{"formula": "adsorbate-free Pt(111) surface", "case": "ordered monolayer of the carboxylic acid C9H18O2 (R-COOH → RCOO* + ½ H2, R = octyl), 4.28 molecules per nm², 2 per cell", "xc": "rev-vdW-DF2", "remark": "not checked against measurements", "energy of reaction per attached molecule starting from the unfunctionalised substrate and the gas (negative if downhill) [eV]": -0.84, "monolayer formation energy per unit area from the uncoated surface and the gas (negative if favourable) [eV/nm²]": -3.6, "φ (uncoated substrate) [eV]": 5.99}